When Ag2HgSiSe3Te (Cm, No. 8) (under biaxial strain of -0.75% in the (010) plane) is calculated with HSE, the computed band-gap energy is 0.83 eV.